{"formula": "ZnCuHfMg", "sg": "F4̄3m", "xc": "GGA-PBEsol", "remark": "doubtful: two programs disagree under PBEsol", "ρ(300 K) [μΩ cm]": 13.3}